Relaxed structures from a DFT study of interstitial H in amorphous In-Nb oxide (In:Nb = 5:1)

They can include metastable forms and reference structures, such as a clean host or a free molecule. Learned potentials proposed many of the starting structures, and made any amorphous part.

A periodic cell (HIn50Nb10O100, charge +1), relaxed in r2SCAN:
161
Lattice="12.793 0 0 0 12.793 0 0 0 12.793" pbc="T T T"
In 5.877 11.537 0.092
O 4.864 3.461 0.224
O 7.998 11.645 0.205
O 11.684 4.015 0.275
O 6.474 7.878 0.278
In 4.337 8.009 0.442
O 10.667 0.448 0.457
O 3.855 1.014 0.614
O 2.221 8.679 0.809
O 4.695 10.1 0.983
In 1.735 1.366 1.076
In 3.177 4.425 1.126
In 6.744 3.423 1.304
O 1.164 5.356 1.295
In 7.707 6.568 1.342
In 8.722 9.792 1.254
O 10.576 10.597 1.304
O 0.493 10.979 1.533
O 12.603 1.896 1.64
In 2.559 10.754 1.579
O 8.55 4.591 1.778
O 8.539 1.814 1.875
In 1.014 7.337 1.866
In 12.509 3.984 2.193
O 6.043 5.5 2.155
O 5.652 12.299 2.237
O 2.803 2.717 2.411
O 9.001 7.91 2.424
O 12.001 8.27 2.353
In 10.684 0.949 2.578
O 11.137 5.704 2.601
O 4.524 7.939 2.57
O 2.363 12.776 2.706
O 7.404 10.111 2.834
In 4.215 1.068 2.859
O 5.914 2.355 2.928
In 11.854 10.442 2.941
In 7.316 0.539 3.065
In 5.328 10.124 3.071
O 3.485 5.231 3.194
Nb 10.651 7.341 3.285
O 11.018 2.929 3.462
Nb 4.989 6.406 3.5
O 3.302 10.307 3.493
In 9.385 4.184 3.601
O 11.828 12.447 3.838
O 9.172 12.764 3.766
O 1.426 7.351 3.92
O 0.452 4.363 4.074
O 6.652 7.328 4.165
O 10.33 9.429 4.195
In 2.415 3.615 4.274
In 1.053 12.61 4.44
O 9.304 6.087 4.497
In 8.07 9.171 4.574
O 0.831 1.963 4.668
O 0.542 10.28 4.691
O 6.137 0.58 4.841
In 2.376 8.963 4.751
O 7.931 3.59 4.925
In 5.892 2.801 5.047
O 3.78 2.224 5.111
O 5.453 4.938 5.069
O 11.604 7.35 5.078
O 4.014 7.367 5.233
O 5.933 10.033 5.247
In 0.506 6.075 5.329
Nb 12.025 2.885 5.363
In 7.324 5.954 5.592
O 10.349 2.031 5.734
In 9.888 12.64 5.7
In 11.656 9.763 5.852
O 11.594 4.593 6.008
O 8.504 10.774 6.04
O 2.085 4.829 6.137
In 6.694 11.895 6.114
O 8.449 7.957 6.286
O 2.045 12.62 6.318
In 10.156 6.563 6.436
In 4.125 5.634 6.606
In 4.975 8.722 6.607
O 2.968 9.585 6.633
In 8.681 2.913 6.827
O 11.301 11.617 6.783
O 8.347 0.706 6.896
In 2.842 1.674 6.954
O 12.588 1.936 6.966
O 6.558 2.829 7.077
O 8.544 5.262 7.182
O 5.952 6.773 7.193
O 0.471 6.817 7.427
O 10.847 8.713 7.44
O 4.134 3.785 7.667
In 1.936 11.053 7.673
In 8.787 9.407 7.761
O 0.17 9.947 8.135
O 6.381 11.703 8.143
O 4.436 1.124 8.226
In 1.463 4.955 8.251
O 3.14 6.291 8.293
O 10.948 6.391 8.373
O 1.779 2.616 8.51
Nb 5.359 2.713 8.565
O 12.241 3.899 8.618
Nb 12.447 8.1 8.615
O 4.988 9.182 8.663
In 7.908 0.159 8.817
Nb 12.564 1.674 8.829
O 9.487 3.239 8.783
In 7.253 6.176 8.78
In 11.433 11.493 8.901
O 10.932 0.839 9.038
O 9.156 11.058 8.954
Nb 10.684 4.744 9.202
O 0.646 12.685 9.189
O 8.237 8.066 9.405
O 6.32 4.394 9.506
In 3.885 7.646 9.533
O 2.937 11.256 9.513
O 6.881 1.807 9.623
In 5.048 11.111 9.593
O 1.324 8.05 9.738
O 8.881 5.478 10.09
O 11.452 8.256 10.158
H 9.782 0.535 10.375
In 8.02 3.395 10.421
O 1.637 4.976 10.353
O 5.723 6.85 10.365
O 4.417 2.998 10.542
O 12.772 2.412 10.61
In 2.194 2.969 10.579
O 8.883 0.296 10.709
O 2.879 0.997 10.948
O 11.295 5.314 10.887
In 9.799 7.317 10.927
O 10.993 11.252 10.927
O 6.521 10.431 10.983
Nb 1.954 12.183 11.005
In 6.902 8.427 11.104
In 8.921 10.916 11.076
O 5.234 12.652 11.201
O 3.394 8.566 11.318
O 0.735 10.322 11.42
In 5.369 4.987 11.469
Nb 1.446 8.625 11.565
O 9.574 2.704 11.791
Nb 4.811 1.602 11.933
In 0.394 5.155 12.004
O 8.847 9.057 11.984
O 0.58 0.244 12.219
O 7.302 4.415 12.228
O 0.377 7.3 12.335
In 11.815 1.974 12.375
O 2.869 11.497 12.391
O 1.811 3.218 12.631
O 6.592 1.578 12.653
In 9.684 4.573 12.726
O 3.916 6.001 12.668
In 11.966 11.421 12.738
In 8.64 0.948 12.761
O 9.362 6.562 12.782

A periodic cell (HIn50Nb10O100, charge +1), relaxed in HSE06:
161
Lattice="12.793 0 0 0 12.793 0 0 0 12.793" pbc="T T T"
In 5.897 11.514 0.076
O 4.885 3.449 0.242
O 8.013 11.627 0.174
O 11.689 4.027 0.27
O 6.471 7.836 0.266
In 4.341 7.992 0.433
O 10.68 0.467 0.472
O 3.857 1.017 0.585
O 2.234 8.651 0.797
O 4.709 10.092 0.972
In 1.741 1.385 1.072
In 3.187 4.416 1.125
In 6.753 3.409 1.316
O 1.164 5.359 1.285
In 7.716 6.559 1.349
In 8.748 9.786 1.259
O 10.592 10.595 1.294
In 2.563 10.733 1.545
O 0.507 10.926 1.515
O 12.617 1.926 1.631
O 8.557 4.57 1.79
O 8.517 1.785 1.868
In 1.018 7.334 1.861
In 12.501 3.999 2.197
O 6.076 5.502 2.194
O 5.689 12.295 2.231
O 2.824 2.708 2.419
O 9.022 7.893 2.407
O 11.998 8.244 2.356
In 10.7 0.948 2.591
O 11.125 5.701 2.605
O 4.541 7.909 2.552
O 2.382 12.776 2.688
In 4.239 1.057 2.761
O 7.409 10.075 2.825
O 5.908 2.344 2.942
In 11.869 10.423 2.928
In 7.327 0.55 3.1
In 5.333 10.112 3.054
O 3.51 5.219 3.191
Nb 10.655 7.325 3.282
O 3.304 10.272 3.449
O 11.011 2.928 3.471
Nb 4.995 6.402 3.503
In 9.367 4.171 3.623
O 9.192 0 3.796
O 11.879 12.432 3.766
O 1.412 7.349 3.918
O 0.469 4.352 4.068
O 6.631 7.348 4.18
O 10.336 9.423 4.196
In 2.421 3.61 4.277
In 1.068 12.625 4.417
O 9.275 6.072 4.494
In 8.069 9.194 4.586
O 0.821 1.954 4.683
In 2.358 8.966 4.723
O 0.523 10.269 4.689
O 6.166 0.582 4.869
O 7.937 3.511 4.924
In 5.878 2.8 5.061
O 5.463 4.949 5.084
O 11.58 7.296 5.055
O 3.766 2.287 5.195
O 4.014 7.362 5.217
O 5.912 10.046 5.24
In 0.502 6.062 5.327
Nb 12.022 2.868 5.373
In 7.295 5.998 5.604
In 9.831 12.666 5.748
O 10.36 2.025 5.758
In 11.638 9.807 5.846
O 11.616 4.559 5.999
O 8.467 10.784 6.062
In 6.652 11.882 6.138
O 2.082 4.845 6.152
O 8.448 7.983 6.284
O 2.024 12.6 6.317
In 10.128 6.57 6.418
In 4.115 5.654 6.607
In 4.949 8.724 6.581
O 2.959 9.595 6.585
In 8.663 2.912 6.836
O 11.248 11.628 6.793
O 8.336 0.727 6.955
In 2.807 1.646 6.968
O 12.594 1.95 6.986
O 6.538 2.864 7.091
O 8.507 5.286 7.159
O 5.935 6.795 7.211
O 0.442 6.827 7.426
O 10.846 8.713 7.4
In 1.937 11.024 7.662
O 4.157 3.895 7.785
In 8.804 9.405 7.775
O 0.152 9.955 8.119
O 4.431 1.197 8.204
O 6.331 11.739 8.16
In 1.478 4.988 8.259
O 3.101 6.382 8.254
O 10.932 6.371 8.337
O 1.782 2.618 8.518
Nb 5.357 2.758 8.573
O 12.237 3.894 8.642
Nb 12.419 8.107 8.594
O 4.955 9.196 8.626
Nb 12.573 1.699 8.841
O 9.485 3.277 8.769
In 7.254 6.175 8.781
In 7.855 0.162 8.851
In 11.448 11.532 8.905
O 9.138 11.051 8.973
O 10.956 0.867 9.056
Nb 10.694 4.754 9.199
O 0.638 12.705 9.207
O 8.227 8.064 9.407
O 6.34 4.407 9.543
In 3.949 7.629 9.524
O 2.926 11.272 9.495
O 6.877 1.835 9.637
In 5.026 11.085 9.603
O 1.244 8.059 9.74
O 8.895 5.482 10.075
O 11.389 8.254 10.099
O 1.639 4.961 10.35
H 9.775 0.548 10.355
In 8.036 3.403 10.423
O 5.744 6.85 10.374
O 12.786 2.404 10.628
In 2.208 2.965 10.58
O 4.432 2.982 10.567
O 8.89 0.291 10.705
O 2.88 0.987 10.94
O 11.305 5.324 10.868
In 9.792 7.299 10.926
O 11.02 11.261 10.926
O 6.462 10.395 10.996
Nb 1.957 12.192 11.001
In 6.921 8.422 11.12
In 8.97 10.909 11.082
O 5.241 12.651 11.209
O 3.376 8.514 11.294
O 0.756 10.305 11.422
In 5.402 4.983 11.498
Nb 1.449 8.613 11.544
O 9.571 2.705 11.8
Nb 4.838 1.594 11.926
In 0.394 5.164 11.995
O 8.849 9.059 11.988
O 0.601 0.234 12.235
O 7.315 4.398 12.243
O 0.386 7.301 12.316
In 11.824 1.984 12.384
O 2.87 11.487 12.362
O 6.597 1.568 12.644
O 1.84 3.219 12.629
In 9.683 4.558 12.75
O 3.951 5.98 12.678
In 11.989 11.423 12.74
In 8.649 0.939 12.761
O 9.341 6.537 12.765

A periodic cell (HIn50Nb10O100, charge +1), relaxed in r2SCAN:
161
Lattice="12.793 0 0 0 12.793 0 0 0 12.793" pbc="T T T"
O 6.486 7.93 0.031
In 5.877 11.535 0.142
O 4.832 3.485 0.223
O 11.699 4.01 0.26
O 7.961 11.617 0.403
O 10.659 0.44 0.465
In 4.369 8.027 0.458
O 3.831 1.037 0.635
O 2.226 8.678 0.837
O 4.694 10.11 1.043
In 1.713 1.38 1.076
In 3.157 4.452 1.125
In 7.686 6.599 1.128
In 6.742 3.439 1.274
O 1.15 5.367 1.302
O 10.636 10.552 1.304
In 8.725 9.937 1.479
O 0.517 10.989 1.528
O 12.575 1.895 1.615
In 2.575 10.77 1.615
O 8.535 4.623 1.72
O 8.528 1.814 1.846
In 1.022 7.334 1.911
O 6.068 5.603 2.118
In 12.497 3.978 2.184
O 8.968 7.907 2.315
O 5.611 12.319 2.288
O 2.775 2.75 2.397
O 11.998 8.252 2.371
In 10.678 0.957 2.572
O 11.093 5.708 2.574
O 4.548 7.981 2.587
O 2.355 12.788 2.711
In 4.192 1.106 2.874
O 5.908 2.381 2.912
In 11.908 10.421 2.945
O 7.353 10.133 2.982
In 7.316 0.551 3.058
O 3.503 5.262 3.192
Nb 10.581 7.351 3.25
In 5.291 10.186 3.163
O 10.994 2.943 3.442
In 9.374 4.221 3.541
Nb 5.013 6.436 3.491
O 3.269 10.319 3.556
O 11.823 12.425 3.837
O 9.178 12.759 3.755
O 1.436 7.363 3.957
O 0.436 4.392 4.059
O 10.267 9.403 4.141
O 6.634 7.367 4.236
In 2.402 3.637 4.259
In 1.047 12.622 4.444
O 9.283 6.124 4.471
O 0.789 1.971 4.552
In 8.003 9.152 4.685
O 0.536 10.242 4.706
In 2.392 8.955 4.834
O 6.187 0.598 4.862
O 7.949 3.594 4.886
In 5.897 2.804 5.026
O 5.46 4.942 5.042
O 3.772 2.212 5.061
O 11.576 7.374 5.068
Nb 12.036 2.896 5.337
In 0.478 6.089 5.331
O 4.012 7.4 5.269
O 5.916 10.073 5.365
In 7.326 5.927 5.573
O 10.399 2.006 5.734
In 9.951 12.608 5.678
In 11.616 9.688 5.808
O 11.559 4.616 5.982
O 2.068 4.819 6.114
O 8.533 10.76 6.064
In 6.759 11.957 6.19
O 2.057 12.634 6.309
In 10.168 6.512 6.426
O 8.468 7.928 6.359
In 4.118 5.616 6.581
In 4.989 8.723 6.694
In 8.694 2.886 6.784
O 2.97 9.569 6.75
O 11.339 11.544 6.763
O 8.41 0.684 6.892
In 2.88 1.692 6.948
O 12.717 1.985 6.899
O 6.575 2.794 7.038
O 8.529 5.216 7.145
O 5.944 6.769 7.177
O 0.453 6.821 7.439
O 10.881 8.691 7.466
O 4.167 3.73 7.592
In 1.914 11.103 7.712
In 8.823 9.409 7.781
O 4.454 1.067 8.224
In 1.447 4.915 8.23
O 0.195 9.938 8.233
O 6.547 11.733 8.22
O 3.109 6.249 8.251
O 10.904 6.351 8.384
O 1.81 2.619 8.51
Nb 5.394 2.665 8.545
O 12.258 3.882 8.565
Nb 12.456 8.103 8.639
In 7.21 6.102 8.732
O 10.958 0.814 8.793
Nb 12.582 1.632 8.764
O 9.487 3.19 8.758
O 5.067 9.173 8.828
In 8.159 0.22 8.876
In 11.429 11.464 8.929
O 9.258 11 8.976
Nb 10.69 4.671 9.171
O 0.678 12.658 9.16
O 8.169 8.062 9.444
O 6.299 4.35 9.475
In 3.681 7.681 9.491
O 2.992 11.276 9.525
O 6.907 1.822 9.56
In 5.118 11.262 9.588
O 1.371 8.034 9.782
O 8.834 5.428 10.012
O 5.54 6.753 10.227
O 11.441 8.198 10.177
O 1.612 4.969 10.341
In 8.003 3.384 10.43
O 4.404 2.992 10.534
O 12.73 2.353 10.556
In 2.167 2.956 10.576
O 8.643 0.174 10.831
In 9.719 7.232 10.774
In 6.531 8.468 10.769
O 11.265 5.24 10.862
O 2.883 0.996 10.956
O 6.624 10.468 11.019
O 11.012 11.204 10.963
Nb 1.984 12.166 11.019
In 8.884 10.97 11.11
O 3.416 8.586 11.345
O 5.224 12.65 11.265
In 5.301 4.977 11.431
O 0.761 10.325 11.429
Nb 1.466 8.636 11.63
O 9.56 2.723 11.784
Nb 4.788 1.624 11.956
In 0.387 5.172 11.999
O 9.22 9.141 12.128
O 0.6 0.257 12.21
O 7.252 4.481 12.206
In 11.774 1.965 12.335
O 0.366 7.31 12.348
H 10.165 9.214 12.353
O 2.887 11.498 12.415
O 1.786 3.233 12.618
In 8.623 0.937 12.723
O 6.564 1.629 12.662
In 9.717 4.577 12.713
O 3.904 6.029 12.689
O 9.385 6.566 12.673
In 11.984 11.476 12.746

A periodic cell (HIn50Nb10O100, charge +1), relaxed in HSE06:
161
Lattice="12.793 0 0 0 12.793 0 0 0 12.793" pbc="T T T"
O 6.497 7.899 0.114
In 5.9 11.527 0.136
O 4.861 3.457 0.236
O 11.687 4.034 0.255
O 7.973 11.593 0.384
O 10.663 0.463 0.486
In 4.365 8.011 0.459
O 3.823 1.036 0.607
O 2.231 8.653 0.827
O 4.706 10.108 1.025
In 1.713 1.398 1.065
In 3.173 4.436 1.115
In 7.713 6.595 1.21
In 6.763 3.388 1.277
O 1.153 5.367 1.291
O 10.648 10.552 1.297
In 8.746 9.945 1.493
O 0.525 10.953 1.504
O 12.585 1.931 1.6
In 2.574 10.752 1.58
O 8.541 4.61 1.739
O 8.452 1.814 1.814
In 1.027 7.328 1.904
In 12.483 4 2.187
O 6.093 5.601 2.167
O 9.002 7.91 2.319
O 5.638 12.319 2.288
O 2.786 2.746 2.402
O 11.999 8.233 2.37
In 10.724 0.957 2.584
O 11.091 5.717 2.591
O 4.553 7.953 2.574
O 2.365 0.001 2.694
In 4.202 1.103 2.793
O 5.886 2.375 2.93
In 11.927 10.406 2.929
O 7.358 10.111 2.976
In 7.317 0.573 3.091
In 5.294 10.184 3.139
O 3.521 5.256 3.185
Nb 10.601 7.348 3.262
O 10.985 2.945 3.444
Nb 5.012 6.43 3.493
O 3.27 10.293 3.506
In 9.355 4.208 3.57
O 9.2 0.022 3.767
O 11.873 12.411 3.774
O 1.42 7.357 3.953
O 0.445 4.384 4.059
O 10.277 9.403 4.144
O 6.62 7.392 4.24
In 2.404 3.646 4.257
In 1.06 12.643 4.42
O 9.254 6.108 4.466
O 0.767 1.969 4.557
In 7.989 9.168 4.696
O 0.511 10.224 4.694
In 2.369 8.963 4.795
O 6.207 0.602 4.887
O 7.955 3.505 4.881
In 5.879 2.81 5.039
O 3.751 2.273 5.126
O 5.467 4.961 5.056
O 11.556 7.336 5.057
Nb 12.032 2.885 5.349
In 0.474 6.081 5.333
O 4.007 7.403 5.254
O 5.891 10.086 5.347
In 7.295 5.982 5.59
In 9.891 12.627 5.715
O 10.415 1.994 5.752
In 11.598 9.72 5.8
O 11.56 4.596 5.969
O 2.067 4.845 6.128
O 8.492 10.765 6.08
In 6.714 11.942 6.203
O 2.027 12.63 6.304
In 10.145 6.492 6.406
O 8.481 7.947 6.354
In 4.111 5.654 6.586
In 4.945 8.743 6.663
O 2.945 9.604 6.68
In 8.672 2.872 6.786
O 11.283 11.551 6.76
O 8.389 0.688 6.94
In 2.84 1.677 6.949
O 12.735 2.024 6.913
O 6.553 2.825 7.049
O 8.484 5.232 7.121
O 5.933 6.798 7.196
O 0.432 6.84 7.443
O 10.896 8.697 7.443
O 4.193 3.847 7.688
In 1.918 11.093 7.705
In 8.854 9.396 7.79
O 4.437 1.154 8.189
In 1.471 4.951 8.245
O 3.089 6.332 8.239
O 0.183 9.965 8.229
O 6.457 11.762 8.225
O 10.879 6.324 8.348
O 1.826 2.637 8.516
Nb 5.378 2.717 8.544
O 12.279 3.896 8.586
Nb 12.461 8.131 8.622
O 9.504 3.217 8.725
In 7.21 6.105 8.736
O 11.01 0.841 8.795
Nb 12.613 1.657 8.775
O 5.01 9.181 8.756
In 8.047 0.202 8.902
In 11.415 11.505 8.921
O 9.237 10.996 8.978
Nb 10.709 4.671 9.155
O 0.691 12.688 9.165
O 6.309 4.371 9.513
In 3.775 7.661 9.519
O 8.204 8.039 9.462
O 2.977 11.281 9.519
O 6.892 1.852 9.568
In 5.1 11.167 9.619
O 1.332 8.053 9.778
O 8.848 5.406 9.993
O 11.42 8.198 10.128
O 1.616 4.959 10.348
O 5.608 6.779 10.281
In 8.027 3.379 10.408
O 12.739 2.353 10.568
In 2.185 2.957 10.58
O 4.418 2.972 10.555
O 8.627 0.16 10.827
O 11.268 5.262 10.841
In 9.766 7.174 10.762
O 2.88 0.987 10.947
In 6.684 8.409 10.903
O 6.618 10.414 11.017
O 11.024 11.226 10.955
Nb 1.982 12.174 11.012
In 8.914 10.969 11.107
O 3.403 8.546 11.343
O 5.21 12.61 11.262
O 0.771 10.309 11.429
In 5.353 4.955 11.462
Nb 1.464 8.626 11.604
O 9.574 2.711 11.78
Nb 4.8 1.593 11.938
In 0.381 5.178 11.992
O 9.199 9.142 12.129
O 0.607 0.251 12.215
O 7.284 4.403 12.211
In 11.77 1.984 12.338
O 0.375 7.31 12.324
H 10.141 9.179 12.355
O 2.872 11.49 12.391
O 6.544 1.565 12.644
O 1.81 3.234 12.615
O 9.331 6.539 12.647
In 8.628 0.924 12.717
In 9.688 4.558 12.723
O 3.957 6.002 12.696
In 11.995 11.478 12.741

A periodic cell (HIn50Nb10O100, charge -1), relaxed in r2SCAN:
161
Lattice="12.793 0 0 0 12.793 0 0 0 12.793" pbc="T T T"
O 6.277 7.365 0.041
O 4.908 3.59 0.191
O 11.636 4.043 0.259
In 4.239 8.095 0.427
O 10.652 0.428 0.453
O 3.886 1.089 0.631
O 2.145 8.734 0.769
In 1.718 1.381 1.023
In 3.18 4.429 1.126
O 4.757 10.119 1.079
O 7.638 12.076 1.076
O 10.584 10.563 1.184
In 6.8 3.443 1.321
O 1.149 5.307 1.324
In 7.747 6.641 1.322
In 2.571 10.77 1.54
O 0.498 10.989 1.529
O 12.571 1.926 1.568
In 8.657 10.169 1.573
O 8.61 4.684 1.746
In 0.979 7.329 1.778
O 8.572 1.898 1.888
In 12.485 3.984 2.179
O 6.139 5.514 2.246
O 11.988 8.297 2.347
O 2.731 2.742 2.398
O 8.989 7.98 2.393
In 10.625 0.997 2.557
O 11.14 5.749 2.627
O 4.504 7.888 2.553
O 2.283 12.787 2.649
O 5.37 12.319 2.761
In 4.115 1.139 2.911
O 5.924 2.342 2.905
In 11.839 10.458 2.898
In 7.274 0.448 2.961
O 7.284 10.059 3.045
O 3.513 5.193 3.21
In 5.228 10.271 3.216
Nb 10.612 7.401 3.274
O 11.011 2.953 3.444
Nb 4.987 6.402 3.51
O 3.179 10.256 3.483
In 9.405 4.237 3.572
O 9.174 12.679 3.695
O 1.385 7.277 3.849
O 11.822 12.457 3.751
O 0.436 4.336 4.078
O 10.284 9.46 4.156
In 2.415 3.607 4.282
O 6.599 7.347 4.315
In 1.03 12.6 4.395
O 9.282 6.156 4.485
O 0.785 1.944 4.597
O 0.494 10.268 4.649
In 2.276 8.895 4.699
In 7.965 9.132 4.722
O 6.537 0.702 4.997
In 5.975 2.767 5.021
O 7.996 3.668 4.956
O 3.811 2.166 5.051
O 5.465 4.866 5.071
O 11.594 7.408 5.092
O 3.963 7.277 5.229
Nb 12.032 2.885 5.344
In 0.474 6.048 5.289
O 5.895 10.123 5.384
In 7.337 5.852 5.602
In 9.851 12.633 5.649
O 10.359 2 5.695
In 11.607 9.781 5.816
O 11.551 4.618 5.979
O 2.096 4.784 6.116
O 8.532 10.763 6.091
In 6.768 11.972 6.299
O 2.084 12.643 6.268
In 10.164 6.559 6.43
O 8.479 7.959 6.395
In 4.939 8.65 6.524
O 2.904 9.507 6.549
In 4.169 5.53 6.617
O 11.354 11.674 6.672
In 8.722 2.827 6.848
O 12.645 2.039 6.943
In 2.967 1.655 6.976
O 8.485 0.648 7.092
O 6.63 2.878 7.077
O 8.607 5.267 7.215
O 5.976 6.704 7.168
O 0.538 6.783 7.36
O 10.906 8.763 7.491
O 4.179 3.62 7.626
In 2 11.037 7.578
In 8.793 9.44 7.818
O 0.22 10.004 8.037
O 4.617 0.993 8.148
In 1.512 4.907 8.229
O 3.21 6.182 8.301
O 6.678 11.553 8.328
O 10.975 6.461 8.385
O 1.831 2.59 8.507
Nb 12.568 8.113 8.487
O 4.903 9.216 8.503
Nb 5.477 2.643 8.592
O 12.29 3.962 8.587
Nb 12.58 1.707 8.82
O 9.542 3.247 8.778
In 7.241 6.158 8.782
In 11.553 11.568 8.793
O 10.946 0.892 8.894
O 9.447 10.967 9.008
In 8.23 0.077 9.074
Nb 10.698 4.749 9.137
O 0.67 12.753 9.15
In 3.843 7.711 9.45
O 2.937 11.306 9.43
O 6.342 4.355 9.511
O 8.263 8.127 9.506
O 1.541 8.182 9.483
In 5.035 11.159 9.496
O 7.051 1.773 9.561
O 8.905 5.498 10.045
O 5.694 6.856 10.227
O 11.949 8.079 10.222
O 1.653 4.95 10.329
In 8.021 3.411 10.44
O 4.489 2.825 10.48
O 12.746 2.446 10.598
In 2.29 2.956 10.557
In 9.994 7.269 10.787
O 2.89 0.963 10.935
O 11.287 5.287 10.852
O 11.263 11.488 10.872
Nb 1.984 12.159 10.983
In 6.865 8.414 11.117
O 5.584 9.985 11.086
In 9.398 10.656 11.138
O 8.366 12.45 11.091
O 5.348 12.656 11.232
O 3.214 8.388 11.304
Nb 1.3 8.526 11.397
H 10.125 8.997 11.431
O 0.786 10.293 11.414
In 5.483 5.291 11.701
O 9.568 2.674 11.77
Nb 4.895 1.575 11.944
In 0.426 5.059 11.997
O 0.638 0.284 12.204
O 7.394 4.481 12.237
In 11.721 1.986 12.325
O 0.393 7.184 12.371
O 7.919 9.784 12.417
O 2.912 11.494 12.361
O 6.659 1.77 12.594
O 1.827 3.236 12.582
In 9.662 4.646 12.661
O 3.79 6.061 12.735
O 9.334 6.682 12.662
In 6.085 11.243 12.682
In 8.604 0.897 12.754
In 12.06 11.508 12.754

A periodic cell (HIn50Nb10O100, charge -1), relaxed in HSE06:
161
Lattice="12.793 0 0 0 12.793 0 0 0 12.793" pbc="T T T"
O 6.315 7.362 0.051
O 4.92 3.59 0.201
O 11.645 4.066 0.24
O 10.669 0.455 0.462
In 4.297 8.076 0.45
O 3.887 1.097 0.623
O 2.195 8.698 0.77
In 1.727 1.412 1.017
In 3.186 4.441 1.109
O 4.784 10.125 1.068
O 7.645 12.071 1.099
O 10.58 10.597 1.205
In 6.789 3.428 1.323
O 1.139 5.343 1.288
In 7.756 6.62 1.347
In 2.585 10.776 1.519
O 0.513 10.913 1.488
O 12.591 1.968 1.55
In 8.664 10.159 1.581
O 8.594 4.648 1.758
In 0.982 7.342 1.786
O 8.579 1.872 1.897
In 12.478 4.009 2.171
O 6.149 5.524 2.276
O 11.982 8.274 2.324
O 2.753 2.754 2.398
O 8.997 7.96 2.393
O 2.29 0.004 2.631
In 10.631 0.991 2.568
O 11.125 5.749 2.599
O 4.533 7.87 2.555
O 5.383 12.336 2.804
In 4.128 1.151 2.875
O 5.932 2.339 2.922
In 11.86 10.442 2.879
In 7.294 0.451 2.985
O 7.296 10.041 3.056
O 3.52 5.205 3.195
In 5.242 10.291 3.204
Nb 10.618 7.379 3.258
O 11.009 2.952 3.446
O 3.194 10.233 3.44
Nb 4.989 6.4 3.521
In 9.378 4.196 3.582
O 11.871 12.449 3.678
O 9.194 12.714 3.746
O 1.379 7.302 3.856
O 0.449 4.349 4.06
O 10.301 9.451 4.134
In 2.418 3.624 4.273
O 6.59 7.34 4.331
In 1.037 12.636 4.372
O 9.263 6.114 4.458
O 0.776 1.957 4.589
O 0.481 10.264 4.643
In 2.262 8.926 4.684
In 7.945 9.124 4.74
O 6.561 0.698 5.019
In 5.968 2.756 5.039
O 7.989 3.627 4.97
O 11.569 7.351 5.046
O 3.797 2.194 5.075
O 5.453 4.862 5.08
O 3.966 7.28 5.226
Nb 12.031 2.88 5.345
In 0.481 6.051 5.291
O 5.878 10.115 5.383
In 7.31 5.845 5.598
O 10.371 2.001 5.716
In 9.82 12.647 5.706
In 11.587 9.797 5.781
O 11.568 4.596 5.958
O 2.097 4.794 6.119
O 8.508 10.747 6.114
In 6.751 11.948 6.292
O 2.061 12.645 6.259
In 10.143 6.513 6.383
O 8.504 7.958 6.382
In 4.905 8.659 6.523
O 2.889 9.549 6.518
In 4.16 5.554 6.622
O 11.322 11.655 6.683
O 12.666 2.06 6.935
In 8.706 2.809 6.863
In 2.94 1.654 6.968
O 8.483 0.643 7.142
O 6.617 2.863 7.093
O 8.549 5.274 7.187
O 5.959 6.721 7.179
O 0.527 6.805 7.358
O 10.936 8.747 7.427
In 1.976 11.049 7.577
O 4.208 3.698 7.687
In 8.862 9.405 7.815
O 4.581 1.061 8.138
O 0.222 10.014 8.096
In 1.499 4.937 8.23
O 3.179 6.229 8.285
O 10.964 6.385 8.296
O 6.579 11.611 8.316
O 1.848 2.599 8.502
Nb 12.548 8.134 8.491
O 4.842 9.202 8.499
Nb 5.46 2.668 8.597
O 12.299 3.942 8.603
Nb 12.607 1.726 8.813
O 9.544 3.273 8.762
In 7.238 6.146 8.771
In 11.546 11.592 8.81
O 10.997 0.912 8.869
O 9.423 10.958 9.009
In 8.132 0.053 9.101
Nb 10.718 4.749 9.134
O 0.678 12.765 9.154
O 2.921 11.321 9.422
O 6.346 4.361 9.541
In 3.881 7.669 9.476
O 8.26 8.123 9.511
In 4.993 11.116 9.5
O 7.037 1.792 9.581
O 1.456 8.125 9.597
O 8.913 5.492 10.022
O 11.717 8.103 10.084
O 5.723 6.85 10.243
O 1.651 4.928 10.323
In 8.039 3.413 10.426
O 4.495 2.804 10.5
O 12.76 2.416 10.602
In 2.296 2.952 10.558
O 11.297 5.308 10.828
In 9.936 7.249 10.807
O 2.88 0.96 10.944
O 11.257 11.479 10.88
Nb 1.977 12.171 10.985
In 6.885 8.409 11.131
O 5.663 10.008 11.057
In 9.402 10.636 11.129
O 8.375 12.437 11.104
O 3.319 8.428 11.309
O 5.343 12.655 11.256
O 0.804 10.29 11.398
Nb 1.423 8.571 11.465
H 10.074 8.987 11.529
In 5.515 5.269 11.698
O 9.567 2.671 11.777
Nb 4.909 1.563 11.95
In 0.421 5.101 11.974
O 0.652 0.268 12.223
O 7.402 4.45 12.237
In 11.728 2.007 12.329
O 0.408 7.239 12.288
O 2.906 11.483 12.338
O 7.916 9.792 12.439
O 6.651 1.746 12.623
O 1.85 3.253 12.58
In 9.652 4.615 12.687
O 3.832 6.058 12.723
O 9.318 6.636 12.671
In 6.123 11.239 12.673
In 8.61 0.887 12.766
In 12.057 11.513 12.755
